clean GaAs(110), Ta atom (bonded to 5 Cl, and to As of the surface) of intact adsorbed TaCl5, adsorption density 0.74 nm⁻²
functional: r2SCAN ΔSCF on r2SCAN+rVV10 geometries
remark: not checked against measurements; less sure for a transition metal in a compound
initial-state term of ΔEB(Ta 4f7/2) relative to Ta attached to 5 Cl in TaCl₅ gas: -0.10 eV